Task: estimate the PET-OMAD-S (machine-learned potential) result for TiTaN2 (space group P-3m1).
Answer: ΔEf -1.43 eV/atom